Calculated properties

compound, symmetry, functional, result
tetragonal AgBa2Ga3Zn4, P-4m2, r²SCAN, hyperbolic spectral bandwidth Δ(ħω) 0.00 eV; absorptive part ε_2 of the interband dielectric function averaged from 800 to 2500 nm 37
orthorhombic ordered Cs0.8Rb0.2Br, Immm, r²SCAN+rVV10, "m*_h,b 3.2 m_e; a-axis hole effective mass 6.8 m_e; m_h* (∥ c) 7.2 m_e"
rhombohedral Al17Mg2, R-3m, r²SCAN, imaginary part of the dielectric constant due to interband transitions at 3 eV 7.5; imaginary part of the dielectric constant due to interband transitions at 5 eV 1.6
NbOF3, Cmcm, r²SCAN+rVV10, effective mass of electrons along the crystallographic c axis 0.35 m_e; electron effective mass along b 0.61 m_e